DFT results

## α-cristobalite SiO2(101) surface with a single-silanol density of 4.9 nm⁻², reaction O-ZnCl* + H → O-Zn* + HCl (ligand's removal by a hydrogen atom; following O-H* + ZnCl2 → O-ZnCl* + HCl; the grafted Zn is bonded to one O and one OH of the surface), 1.63 nm² surface cell
RPBE//r²SCAN+rVV10 results
remark: not checked against measurements
adsorption energy before reaction (negative if bound): 0.02 eV
reaction energy from separated reactants to separated products: -0.12 eV
energy of the adsorbed products relative to the separated reactants, before desorption: -0.34 eV
E_des of the gaseous product: 0.22 eV